Calculated properties

Task: estimate the r2SCAN on HSE06 geometries result for Ga on Zr's site next to Sc on Zr's site in monoclinic ZrO2 (space group P21/c) (charge -1, spin 1/2, about C1 symmetry, nucleus: Zr with 7 O at 2.05 to 2.28 Å, 2.28 Å from the atom with the most spin) (remark: this charge is never the stable one).
Answer: quadrupole coupling eQVzz/h of ⁹¹Zr -36.8 MHz and net spin on the atom (in its Voronoi cell) -0.014 electrons